Computed values

Q: What does DFT (PBE) give for a neutral phosphorus-on-indium antisite defect in AsIn2P in I-42d, #122 (periodic cell with 32 atoms)?
A: The calculated gap between the highest occupied and lowest unoccupied levels is 0.000 eV.